Calculated properties

PBEsol ΔSCF on r²SCAN+rVV10 geometries predicts that a surface Zn atom (bonded to O and 2 F, and to N of the adsorbate; 0.1 Å below the adsorbate-free surface's top heavy atom) beside intact adsorbed SiMe3(NMe2) on fluorinated wurtzite ZnO(10-10) slab, 11.9 F per nm² (coverage = 0.75/nm2) (remark: its lab check passed, but had no case like this; the surface is metastable, as it has a lower form; its calibration, in a metal, may not carry over; a bond of the surface opens) has a Zn 2p3/2 binding energy (referenced to the vacuum level of the adsorbate-free surface, calibrated to one measured line) of 1028.28 eV.